{"compound": "orthorhombic manganese tungsten iron boride (Mn3WFe2B4)", "space_group": "Amm2, orthorhombic", "method": "TM", "remark": "doubtful: it includes the strain energy of another functional's geometry", "E_mix (ref. Mn2FeB2 and W2FeB2, both P4/mbm) [meV atom⁻¹]": 1.045}